DFT results

Calculations on SmIrGe2 in No. 71 with DFT-r2SCAN yield a C11 of 217 GPa, a C12 of 63.4 GPa, a C13 of 103 GPa, a C22 of 263 GPa, a C23 of 78.6 GPa and a C33 of 203 GPa.
Calculations on CrBr2Cl in No. 12 with r2SCAN+U+rVV10 yield a C44 of 4.4 GPa, a C55 of 6.1 GPa, a C66 of 21.8 GPa, a C15 of -0.1 GPa, a C25 of -0.5 GPa and a C35 of -0.5 GPa.